ZrVAl (space group Imma), (001) surface, ending in 2 V over Zr and, on the other side, ending in Zr over 2 Al; DFT (r2SCAN); mean surface energy: 2.11 J/m²; mean tensile surface stress averaged over directions: 0.9 N/m